Computed values

According to r2SCAN+rVV10, an N atom (bonded to C and W; accepting an H bond from O) of intact adsorbed W(NtBu)2(NMe2)2 on non-crystalline Al2O3 carrying 7.2 OH per nm² of surface (0.45 nm⁻² coverage) (remark: one small patch, and a learned potential made the glass; the surface is metastable, as it has a lower form; at best metastable, as a reacted form is lower) has a bond distance R(N–C) of 1.45 Å, a bond distance R(N–W) of 1.76 Å, a length of the hydrogen bond accepted from oxygen, measured between H and the acceptor of 2.33 Å and a vertical offset Δz from the highest non-H atom of the pre-adsorption surface of 2.0 Å.
According to RPBE//r2SCAN+rVV10, the reaction HF(g) → HF(surface, split or whole) on monolayer H-terminated Si(110) (one H per top Si atom) after adsorbing 1.6 HF molecules per nm² (1.25 nm² surface cell) (remark: r2SCAN+rVV10 missed its lab check on metals; a rebuilt layer, which a real surface needn't reach) has a mean reaction energy between zero coverage and this coverage of -0.70 eV and a mean differential reaction energy over the coverage step from 0.8 per nm² to this coverage of -0.99 eV.
At the rev-vdW-DF2 level, cyclo[C(CH3)(SiH3)CHCHCHCH] adsorbed on Si-terminated ZrSi2(021) (axes c < a < b) (remark: this method missed its lab check on binding energies) shows a ΔG_ads (harmonic approximation, 200 °C, 10 Pa) of 0.13 eV, a ΔG_ads (harmonic approximation, 300 °C, 10 Pa) of 0.44 eV and a ΔG_ads (harmonic approximation, 400 °C, 10 Pa) of 0.76 eV.
At the DD-PBE0 on HSE06 geometries level, Zn_i in Ge-I (at the measured lattice, charge +1, spin 1/2, about Td symmetry, nucleus: Ge with 4 Ge at 2.45 Å, 7.36 Å from the atom with the most spin, mean of 4 alike) (remark: probably depends on the cell's size) shows a Voronoi atomic spin population ρ of 0.001 electrons.
At the rev-vdW-DF2 level, H substituting for one Ru atom in the first layer of the Ru(10-11) surface (H sitting off-center within the vacancy, E_f of the vacancy included) shows a height h of H above the top atoms of the bare surface of 1.03 Å, an off-center displacement of H of 2.24 Å, a d_min(H–Ru) of 1.78 Å, a H Bader charge of -0.24 e and a largest atomic displacement in the host lattice of 0.06 Å.
According to DFT (PBEsol), the band of the C-H stretch of CH bonded to two C and Hf (8 modes per cell) at the reacting site after the step O-H* + Hf(MeCp)2Me(OMe) → O-Hf(MeCp)2Me* + MeOH on α-cristobalite SiO2(101) slab bearing 4.9 single silanols (≡Si-OH) per square nanometer of surface (cell area 1.6 nm²) (remark: not checked against measurements; the product may have lower forms; rough, from few k-points) has an IR band intensity per simulation cell (sum over both field directions parallel to the surface) of 39 km/mol.
At the HISS level, O_i near the a-Al2O3/a-In3GaZn2O8 interface (1.4 Å inside amorphous Al2O3 from interface 2, 1×Al + 2×O bonding in charge state +2, 3×Al + 1×In in charge state -2) (remark: one site in one model; includes a wider rearrangement of the stack; the same calculation in HSE06 missed its lab check) shows a Hubbard U of the defect level, U_eff, with q = -1 as the middle charge state of -0.39 eV.
At the DD-PBE0 on HSE06 geometries level, the (Sr_Hf + N_O) complex in HfO4Zr [Pc, no. 7] (polar orthorhombic phase, Hf and Zr in alternate (001) planes, charge +2, spin 1/2, on the O site with 2 Hf and 1 Zr at a mean 2.11 Å, about C1 symmetry, nucleus: Hf with 7 O at 2.01 to 2.35 Å and 1 N at 2.65 Å, 2.65 Å from the atom with the most spin) shows a Voronoi atomic spin population ρ of 0.001 electrons.
At the HSE06 on r2SCAN geometries level, an O atom (bonded to 1 In and 2 Ga; 3.11 Å from the defect) at interstitial H (charge -1; as a hydroxyl; nearest metals Ga at 2.2 Å, Ga at 2.7 Å, Ga at 2.7 Å, Ga at 2.8 Å and In at 3.0 Å) in a-InGaZnO (In:Ga:Zn = 1:4:1) (remark: such values missed their lab check; a learned potential made the glass; metals trap two of the electrons, and in HSE06 such forms are almost never as stable as charge +1; includes a lasting rearrangement of the glass) shows a ¹⁷O quadrupole coupling C_Q (eQV_zz/h) of 4.83 MHz.
According to ωB97X-D3(BJ), the reaction of GeCl4 with CH3CH(CH3)OH to form GeCl3OCH(CH3)2 and HCl in the gas phase has a bond length r(Ge–Cl) (reactant 1, reacting bond) of 2.11 Å, a MBO(Ge–Cl) for the reacting bond in the first reactant of 1.12, a q(Ge) (Hirshfeld, reactant 1) of 0.42 e, a reacting H-O bond distance in reactant 2 of 0.96 Å and a Mayer's bond order for the reacting hydrogen-oxygen bond in the second-listed reactant of 0.98.
At the r2SCAN meta-GGA level, gallium-doped InAs (F-43m) with a dopant concentration of 2.8×10²⁰ atoms/cm³ (1.56% of the indium replaced) (periodic impurity array (q = 0), undoped r2SCAN+rVV10 latt. params., w/o SOC) (remark: the same calculation in HSE06 missed its lab check) shows a calculated energy gap change due to doping, between the band edges of host character of -0.014 eV.
At the DFT (PBEsol) level, the band of the bend of OH bonded to two Hf (mixed with the antisymmetric Hf-O stretch of O bonded to two Hf; the 4th highest in wavenumber of 4 such; one mode per cell) at the reacting site after the step O-H* + Hf(OMe)4 → O-Hf(OMe)3* + MeOH on HfO2(-111) (monoclinic, hydroxylated, terminal OH 2.3/nm², bridging OH 2.3/nm²) (cell area 1.3 nm²) (remark: such values missed their lab check in r2SCAN+rVV10; the product may have lower forms) shows a harmonic wavenumber of 818 cm-1.